At the ωB97X-D3(BJ) level, gaseous MoO2(NHSi(OSiH3)3)Br shows a dipole moment of 3.37 D.
According to r²SCAN, the (321) twin boundary in rutile SnO2 (remark: not checked against measurements) has a work of separation to the crystal's plain, relaxed faces of 2.12 J/m² and a work of cleaving the perfect crystal on the boundary's planes of 3.40 J/m².
According to ωB97M-V/SMD//B3LYP-D4, aqueous-phase Si(OH)F2-CH2SiH3 (starting structure, before any attack on the bond at the dash) has a Si-C Wiberg bond order (bond to the leaving group) of 0.82, an intrinsic atomic orbital charge on the central Si of 1.97 e, an intrinsic atomic orbital charge on the leaving C of -1.16 e, a HOMO energy of -11.476 eV and a LUMO energy (may be a diffuse state) of 0.779 eV.
At the PBEsol + Boltzmann transport with a constant mean free path level, C15 LuRh2 (Fd-3m) (r2SCAN structure) (remark: the same calculation in r2SCAN missed its lab check) shows an ordinary weak-field Hall coefficient at 295 K (negative if electron-like) of 1.85 ×10⁻¹⁰ m³/C.
According to r2SCAN+rVV10, the reaction SiH4(g) → SiH3* + H* (dissociative adsorption; SiH3 goes to the As atom and H to the Ga atom) at the two atoms of one dimer (bare Ga and bare As) on clean GaAs(001)-c(4×4)α (the dimer is the middle one of its block, 1.28 nm² cell) (remark: this method missed its lab check on barriers) has an activation barrier (from the adsorbed state) of 1.06 eV, a transition-state energy (relative to the separated reactants) of 0.72 eV, a reverse barrier of 1.25 eV and an overall barrier (largest rise from any state to a later one) of 1.06 eV.
According to transition-state theory on rev-vdW-DF2//r2SCAN+rVV10, the reaction [C2F3O2]* + MoO2Cl2 → Cl* + [C2F3O2]MoO2Cl* at a full inhibitor layer of CF3COOH (bound by CF3COOH + OH* → C2O2F3* + H2O; 3.6 per nm²), less one molecule per cell, on OH-terminated amorphous Al2O3 (7.2 OH nm⁻²) (1.11 nm² supercell, gas pressure 10 Pa) (remark: not checked against measurements; one patch of a glass that a learned potential made; the slab has a lower form; with estimated vibrations) has a log10 of the rate constant of the reaction from the adsorbed state in s⁻¹ (400 °C) of 0.9.
According to r2SCAN + transition-state theory, hydrogen interstitial defect in a-In-Zn-O, In/Zn = 1/1 (remark: a learned potential made the glass; the activation energy is too high, to judge by measurements) has a standard deviation over samples of the activation energy of the defect's diffusivity (charge +1, 100 to 400 °C) of 0.17 eV.
At the rev-vdW-DF2 level, solid W(C2HF2N)(CO)5 (C2HF2N has SMILES [C-]#[N+]C(F)F) (P-1 molecular solid, 2 f.u. in each primitive cell, hypothetical packing borrowed from the analogous chromium compound) (remark: this method missed its lab check on differences between like compounds; probably too high, as the crystal has no thermal expansion or disorder; a very soft mode may overstate the entropy and pressure) shows a sublimation entropy at 298 K and 1 bar of 268 J/(mol K).